Calculations on Cd5SeS2Te2 (Cm, no. 8) with DFT (PBEsol) yield a mixing energy relative to Cd5S3Te2 and Cd5Se3Te2 in the Imm2 structure of 1.724 meV per atom.